W(110) with adsorbed WF6 and no other surface species or termination layer, coverage 0.88 per nm², intact by r2SCAN+rVV10 (remark: at best metastable, as a reacted form is lower in r2SCAN+rVV10) -> shortest F-W bond length between adsorbate and surface 2.10 Å, largest change in W-F bond length on adsorption 0.216 Å